Calculated properties

Within r²SCAN, a V_Tl^× center (site 1 of 2) in ScTl2BiS4 (#10) (32-atom cell) is found to have a calculated widest gap near the Fermi level of 1.044 eV and a calculated gap between filled and empty levels of 0.000 eV.

Within MACE-MPA-0 (machine-learned potential), a Ge_Al^× center in Y3NiAl3Ge2 (#157) (27-atom cell, from the pure elements) is found to have a formation energy of 0.24 eV.